cubic ScIrZnGa in F-43m; r2SCAN; unscreened Drude ħω_p: 5.19 eV; lowest plasmon energy ħω_pl: 18.11 eV; solar absorptivity of the opaque material: 49 %; T_lum (film thickness 10 nm): 29 %; average interband ε₂ between 800 and 2500 nm: 14